Compound; Symmetry; Case; Functional; Remark; Result
Cs2SrCdAs2; P-4m2, No. 115; -; hybrid DFT (HSE06); -; computed energy band gap 1.25 eV
ordered Mg0.25Cd0.5Zn0.25S; R3m, No. 160; point defect V_{Cd} (q = 0) (site 1 of 2), 32-atom simulation cell, with respect to the elemental phases; PET-OMat-S (machine-learned potential); -; defect formation enthalpy ΔHf 3.71 eV
BaMg4Ge3; P4/mmm, No. 123; point defect Ba_{i} (q = 0), 32-atom simulation cell, with respect to the elemental phases; DFT (r2SCAN); -; defect formation enthalpy ΔHf 2.50 eV
CrMn2Ni; P4/mmm, No. 123; (110) facet, 6.1 Å thick film; DFT (PBEsol); doubtful; "electronic density of states near the Fermi level (within about 0.2 eV) 0.677 states/eV per atom; spin polarisation near the Fermi level -20.28 %; largest local magnetic moment (spin contribution) 3.057 μB"